Simulation summary

Within PBEsol+DMFT, SrCu2O3 in Cmmm is found to have a highest long-lived on-site d-electron moment in the paramagnetic (PM) phase of 0.794 μB and a largest unscreened (instantaneous) d-shell local moment of 0.920 μB.